First-principles data

* Cs4Na3CaSbTe3 (space group C2/m, no. 12): G0W0@r2SCAN computed band gap by G0W0 2.67 eV
* Nd6U12Pt23 (space group P-3, no. 147): r2SCAN meta-GGA density 15.18 g/cm³, energy above competing phases 35 meV/atom, states at Fermi level 1.17 per eV per atom
* Tm2OS2 (space group P21/c, no. 14): r2SCAN+rVV10 formation energy -3.03 eV/atom
* CuRu2O6 (space group Immm, no. 71): r2SCAN+U density 6.11 g/cm³, energy above competing phases 22 meV/atom
* Pb2Be8AlTaO14 (space group Pmc21, no. 26): r2SCAN meta-GGA volume 8.8 Å³/atom
* Mn5FeCr6N12 (space group P4/mmm, no. 123): r2SCAN meta-GGA largest atomic moment 3.30 μB, lead of parallel spins over the best other order -111 meV per magnetic atom
* K2Ba5F12 (space group R-3m): r2SCAN+rVV10 formation energy -3.93 eV/atom
* Mg7Ni3O10 (space group Fdd2, no. 43): r2SCAN meta-GGA volume 9.4 Å³/atom
* Lu3HfN4 (space group R-3m, no. 166): r2SCAN meta-GGA density 12.37 g/cm³, energy above competing phases 11 meV/atom, cohesive energy 6.87 eV/atom, states at Fermi level 0.14 per eV per atom
* (001)-oriented GaV5F24 surface (space group P-1, no. 2): HSE06, as a correction to r2SCAN+rVV10 ionisation energy by HSE06 10.41 eV, electron affinity by HSE06 at the most stable face 8.35 eV
* MgRh2Ga (space group P63/mmc), neutral Ga vacancy: r2SCAN meta-GGA change of the net moment by a vacancy 0.00 μB
* Ba2CeOsO6 (space group Fm-3m): r2SCAN meta-GGA shear modulus 60 GPa, Young's modulus 159 GPa
* PbCdTeO6 (space group P321, no. 150): r2SCAN meta-GGA bulk modulus 131 GPa
* (101)-oriented NbZnGaAl surface (space group I-4m2, no. 119): r2SCAN meta-GGA surface energy 1.83 J/m2
* (10-1)-oriented Ta35WN18 surface (space group Cm, no. 8): r2SCAN meta-GGA surface energy 3.11 J/m2
* (11-21)-oriented thorium diboride surface (space group P6/mmm, no. 191): r2SCAN meta-GGA surface energy 1.85 J/m2
* Ti3Cr2Si3 (space group P63/mcm, no. 193): r2SCAN meta-GGA bulk modulus 147 GPa
* (110)-oriented NaCuAl2Te4 surface (space group I-4, no. 82): r2SCAN+rVV10 surface energy 0.41 J/m2
* ordered Cs0.5K0.5Si (space group I41/acd, no. 142): HSE06 hybrid DFT computed least direct gap 1.96 eV
* Cs4Ta3Ni3As6 (space group C222): r2SCAN+rVV10 density 4.72 g/cm³, energy above competing phases 119 meV/atom, cohesive energy 4.28 eV/atom, states at Fermi level 0.25 per eV per atom
* Cu3VSe4 (space group Fmm2): HSE06 hybrid DFT computed band gap 1.41 eV
* IrPd11Au4Sn12Sb4 (space group Cm, no. 8): r2SCAN meta-GGA net magnetic moment 0.00 μB/atom
* ordered NbCuGe0.5Si0.5 (space group P4mm, no. 99): r2SCAN meta-GGA computed band gap 0.00 eV
* Li8Ca5MgSi4N12 (space group C2/m, no. 12): r2SCAN meta-GGA formation energy -1.12 eV/atom
* HgSnAs2 (space group P-4m2, no. 115), face: (0 0 1): r2SCAN+rVV10 mean surface energy of the equilibrium shape 0.45 J/m², share of the equilibrium shape on its main form of face 42 %, flatness of the equilibrium shape 1.59, elongation of the equilibrium shape 1, sphericity of the equilibrium shape 0.87, formation energy of a 5 nm particle 0.094 eV per atom
* TiTaNbC3 (space group Imm2, no. 44): r2SCAN meta-GGA net magnetic moment 0.00 μB/atom
* ZnBeSiO4 (space group R3c): r2SCAN meta-GGA computed least direct gap 3.87 eV
* Pr2TeSe2 (space group Pnma): r2SCAN meta-GGA formation energy -2.06 eV/atom
* (113)-oriented NiPt5GaAl surface (space group P4/mmm, no. 123): r2SCAN meta-GGA work function 4.98 eV
* In5Al7N7 (space group Cm): r2SCAN meta-GGA net magnetic moment 0.00 μB/atom
* CsZr6C4Sb3 (space group R-3m, no. 166): r2SCAN meta-GGA (remark: the magnetic order is undecided) net magnetic moment 0.07 μB/atom
* NaCaSnON (space group P63mc, no. 186): r2SCAN+rVV10 density 4.37 g/cm³, cohesive energy 4.28 eV/atom